DFT results

Formula	Space group	System	Theory	Surface energy per unit area [J/m2]
Zr$_3$SnO$_8$	No. 1	(-111) surface plane	r²SCAN	1.3